Task: estimate the PBEsol result for TiCo3 (space group I4/mmm).
Answer: density 8.281 g/cm³, mean distance to the nearest neighbour 2.506 Å, lattice constant a 3.544 Å, lattice constant c 7.173 Å and mean distance from the Co site to its 12 nearest neighbours 2.516 Å

Task: estimate the PBEsol result for ScY$_{3}$O$_{6}$ (space group R3).
Answer: density 5.008 g/cm³, mean distance to the nearest neighbour 2.157 Å, lattice constant a 5.646 Å, lattice constant c 14.69 Å and mean distance from the Sc site to its 6 nearest neighbours 2.140 Å

Q: What does PBE give for Zr$_{2}$Sr$_{3}$O$_{7}$ (space group I4/mmm)?
A: The density is 5.049 g/cm³, the mean distance to the nearest neighbour is 2.214 Å, the lattice constant a is 4.168 Å and the mean distance from the Zr site to its 6 nearest neighbours is 2.090 Å.

Task: estimate the PBE result for GeTiO4 (space group Cmmm).
Answer: density 4.974 g/cm³, mean distance to the nearest neighbour 1.931 Å, lattice constant a 6.477 Å, lattice constant b 6.510 Å, lattice constant c 2.922 Å and mean distance from the Ti site to its 6 nearest neighbours 1.969 Å

Task: estimate the PBEsol result for Hg$_{2}$Sb$_{2}$Te$_{5}$ (space group P3m1) (ordered, space group P3m1, 29% unlike pairs).
Answer: density 8.105 g/cm³, mean distance to the nearest neighbour 3.002 Å, lattice constant a 4.335 Å and lattice constant c 32.30 Å

Q: What does rev-vdW-DF2 give for Sn8S2Se5Te (space group Pm)?
A: The density is 5.844 g/cm³, the mean distance to the nearest neighbour is 2.756 Å, the lattice constant a is 8.956 Å, the lattice constant b is 4.188 Å, the lattice constant c is 11.64 Å and the β of the conventional cell is 90.06 °.

Q: What does rVV10 give for Mn2Ge2Se2TeS (space group Pm) (remark: not the ground state)?
A: The density is 5.141 g/cm³, the mean distance to the nearest neighbour is 2.638 Å, the lattice constant a is 4.030 Å, the lattice constant b is 3.952 Å, the lattice constant c is 11.62 Å and the β of the conventional cell is 91.01 °.

Q: What does r²SCAN give for Pt$_{3}$Th (space group Pm$\bar{3}$m)?
A: The density is 18.10 g/cm³, the mean distance to the nearest neighbour is 2.982 Å, the lattice constant a is 4.217 Å and the mean distance from the Pt site to its 12 nearest neighbours is 2.982 Å.